Calculated properties

With transition-state theory on rev-vdW-DF2//r²SCAN+rVV10, we obtain for the reaction O-H* + HfCpCl3 → O-HfCl3* + CpH (HfCpCl3 = trichloro(cyclopentadienyl)hafnium) at a full inhibitor layer of aniline (bound by aniline + OH* → C6H6N* + H2O; 4.2 per nm²), less one molecule per cell, on a-HfO₂ slab with 6.7 surface OH per nm² (1.19 nm² cell, gas at 10 Pa) (remark: not checked against measurements; one patch of a glass that a learned potential made; with estimated vibrations) a log10 of the site-normalized net reaction rate in s⁻¹ at 150 °C, with competing channels neglected of -12.0, a log10 of the site-normalized net reaction rate in s⁻¹ at 250 °C, with competing channels neglected of -10.1 and a log10 of the site-normalized net reaction rate in s⁻¹ at 350 °C, with competing channels neglected of -8.8.